We ran DFT-r2SCAN on AgZnF4 (space group P2_1/c, No. 14) and found that its net magnetic moment μ is 0.00 μB/atom.

We ran DFT-r2SCAN on K3Ta4N8(120) surface (space group P-4, No. 81) and found that its γ_surf is 1.29 J m⁻².

When Li3CuTa8O22 (space group R3) is calculated with r²SCANh, the calculated band gap is 2.50 eV.

We ran r²SCAN+U ΔSCF, scaled to measurement on CaLuAlO4 (space group Pnma, No. 62) and found that its est. first 4f-to-5d transition energy of Ce(III) in absorption is 3.27 eV.